DFT results

Within DFT-HSE06, BaLaNi2Bi2 (P-3m1) is found to have an electronic DOS in a window of about ±0.2 eV centered on the Fermi energy of 0.304 states/eV per atom.

CsCl-type RuTi (+4.5% shear strain between [001] and [110]) was studied in vdW-DF2, where its electronic DOS in a window of about ±0.2 eV centered on the Fermi energy equals 0.301 states/eV per atom, its average Fermi velocity equals 6.405 10⁵ m/s, its strain energy E_s equals 6.905 meV atom⁻¹ and its shearing stress equals 3.203 GPa.

PtTi3 (No. 194) was studied in HSE12s, where its electronic DOS in a window of about ±0.2 eV centered on the Fermi energy equals 0.602 states/eV per atom.

Within DFT-HSE06, ordered ZrIn0.5Al0.5 (No. 123) (+1% biaxial strain in the (100) plane) is found to have an electronic DOS in a window of about ±0.2 eV centered on the Fermi energy of 0.512 states/eV per atom, an average Fermi velocity of 5.196 10⁵ m/s, a strain energy E_s of 2.943 meV atom⁻¹ and a ⟨σ_∥⟩ (tension positive) of 2.174 GPa.

Ga2Ni2Ba (No. 12) was studied in DFT-HSE06, where its electronic DOS in a window of about ±0.2 eV centered on the Fermi energy equals 0.452 states/eV per atom.

IrLaSr (No. 63) (on the lattice of SrLaCo) was studied in DFT-PBEsol, where its electronic DOS in a window of about ±0.2 eV centered on the Fermi energy equals 0.671 states/eV per atom.

Within HSE03, Mg4CuGa (I422) (+3% biaxial strain in the (100) plane, other dimensions held) is found to have an electronic DOS in a window of about ±0.2 eV centered on the Fermi energy of 0.337 states/eV per atom, a strain energy E_s of 10.77 meV atom⁻¹ and a ⟨σ_∥⟩ (tension positive) of 2.751 GPa.

BaSi2 (No. 141) was studied in DFT-r2SCAN, where its electronic DOS in a window of about ±0.2 eV centered on the Fermi energy equals 0.312 states/eV per atom, its product of resistivity and electron mean free path, averaged over directions equals 33.43 10⁻¹⁶ Ω m², its basal-plane ρλ equals 29.51 10⁻¹⁶ Ω m² and its ρλ along the c-axis equals 45.53 10⁻¹⁶ Ω m².

GaY2 (No. 140) was studied in DFT (LDA), where its electronic DOS in a window of about ±0.2 eV centered on the Fermi energy equals 1.519 states/eV per atom.

AuCaBa3 (No. 221) was studied in vdW-DF-cx, where its electronic DOS in a window of about ±0.2 eV centered on the Fermi energy equals 0.636 states/eV per atom, its VRH shear modulus G equals 8.46 GPa, its VRH Young's modulus equals 22.73 GPa, its C11 equals 43.30 GPa, its C12 equals 14.57 GPa and its C44 equals 5.85 GPa.

Within LAK, AlCuPt2 (No. 123) is found to have an electronic DOS in a window of about ±0.2 eV centered on the Fermi energy of 0.190 states/eV per atom and an average Fermi velocity of 6.165 10⁵ m/s.

Within TPSS, Cu3CdO4 (No. 160) is found to have an electronic DOS in a window of about ±0.2 eV centered on the Fermi energy of 0.953 states/eV per atom.